Computed values

Within PBEsol+SOC, Mn$_{4}$FePtNi$_{4}$ (P4/m) is found to have a DOS within ~0.2 eV of E$_{F}$ of 0.798 states/eV per atom, a largest local spin magnetic moment μ$_{spin}$ of 3.448 μB and a max. abs. orbital moment on a single atom of 0.065 μB.